{"formula": "amorphous InGaZnO4 (cooled at 270 K/ps)", "case": "In atom (bonded to 5 O; 3.95 Å from the defect) at an O vacancy holding one H (charge -1; as H on metal; the missing O was bonded to 2 In and 1 Ga; nearest metals In at 1.8 Å, Ga at 2.1 Å, In at 2.4 Å, In at 3.5 Å and Ga at 3.5 Å)", "xc": "HSE06 on r2SCAN geometries", "remark": "such values missed their lab check, which had only other elements; a learned potential made the glass; it may ionize in a larger cell; metals trap two of the electrons, and in HSE06 such forms are almost never as stable as charge +1", "¹¹⁵In quadrupolar coupling constant C_Q [MHz]": 363}